Simulation summary

| formula | space group | theory | N(E) within ~0.4 eV of E_F [states/eV per atom] |
|---|---|---|---|
| BiAg6PO8 | R3, rhombohedral | r2SCAN meta-GGA | 0.408 |